With HSE06 + transition-state theory with r2SCAN prefactors, we obtain for a single H atom trapped in an O vacancy in amorphous InGaZnO₄, cooled at 270 K/ps (averaged over sites) (remark: a learned potential made the glass; not checked against measurements; in r2SCAN it would probably ionise first at some sites) a log10(rate/s⁻¹) at T = 100 °C, hydroxyl formation from H bound to metal, lowest-barrier hop, defect charge +1 of -3.4, a log10(rate/s⁻¹) at T = 250 °C, hydroxyl formation from H bound to metal, lowest-barrier hop, defect charge +1 of 1.4 and a log10(rate/s⁻¹) at T = 400 °C, hydroxyl formation from H bound to metal, lowest-barrier hop, defect charge +1 of 4.1.